Simulation summary

[r²SCAN] Hf5ZnSb3 (space group P6_3/mcm): plasma energy (a) = 2.6 eV, plasma energy (c) = 2.9 eV